DFT results

With r2SCAN+D3(BJ), we obtain for antimony replacing selenium (Sb$_\text{Se}$) (next to 3 Zr) in Hf$_{2}$ZrSe$_{2}$Te$_{4}$ (#156) (1 in 8) a substitution energy of 2.34 eV. With DD-r2SCANH, we obtain for In substituting for Tl (next to 3 F and 3 O) in Tl3TeO3F3 (R3) (1 in 9) a calculated widest gap near the Fermi level of 2.939 eV and a calculated gap between filled and empty levels of 2.939 eV.